{"formula": "wurtzite GaN", "sg": "P63mc", "case": "phosphorus–lithium complex (P_{N}–Li_{i}), charge state +1", "xc": "r2SCAN meta-GGA", "Bader atomic charge at a single N site (distance to defect centre: 3.2 Å) [e]": -1.66, "Bader atomic charge at a single Ga site (distance to defect centre: 3.3 Å) [e]": 1.46, "average Bader charge of 2 Ga atoms 3.5 Å from the defect center [e]": 1.59, "Bader atomic charge at a single N site (distance to defect centre: 3.9 Å) [e]": -1.61}